spinel Mg2GeO4, temperature: 150; Boltzmann equation in r2SCAN; average lattice thermal conductivity at 150 K from the Boltzmann transport equation with r2SCAN 104.27 W/m·K; lattice thermal conductivity along the least conductive direction at 150 K (BTE, r2SCAN) 104.27 W/m·K; anisotropy factor κ_lat(max)/κ_lat(min) at T = 150 K from the BTE with the r2SCAN meta-GGA 1.00; average phonon linewidth-to-frequency ratio at 150 K from the Boltzmann transport equation with r2SCAN 0.24 %; r2SCAN BTE coherent share of κ_lat at 150 K 0.52 %